Formula & Symmetry & Method & Result \\
\hline
NiMnTe4 & P2/m & r²SCAN+rVV10 & elastic constant (C46) -6.9 GPa \\
RuRh$_2$ & I4/mmm, tetragonal & DFT (r2SCAN) & interband ε2 (0.5 eV) 216; interband ε2 (0.75 eV) 147; interband ε2 (1 eV) 90; interband ε2 (1.25 eV) 66; interband ε2 (1.5 eV) 51; interband ε2 (2 eV) 39 \\
SrCrO$_3$ & P4/mbm, tetragonal & r²SCAN+U & energy above hull 31 meV/atom; density 5.58 g/cm³ \\
Rb2NiCl5 & I4mm & r²SCAN+U+rVV10 shifted to the HSE06 gap & refractive index at 589 nm (across c) 1.79; refractive index at 589 nm (along c) 1.13 \\
Ba2RhAu3In4 & P-4m2 & DFT (r2SCAN) & states at Fermi level with spin-orbit coupling 0.54 per eV per atom \\
Mg$_8$CuGa$_2$ & C2/m, monoclinic & DFT (r2SCAN) & elastic constant (C46) -1.0 GPa \\
Rb6NbI12 & R-3 & r²SCAN+rVV10 & quadrupole coupling size (Nb) 1.71 MHz; highest NQR line (Nb) 0.285 MHz \\
Ca2P2S6 & R-3 & r²SCAN+rVV10 shifted to the HSE06 gap & refractive index at long wavelengths 2.21; electronic permittivity 4.87; refractive index at 589 nm 2.29; birefringence at long wavelengths 0.194; birefringence at 589 nm 0.218; Abbe number 20 \\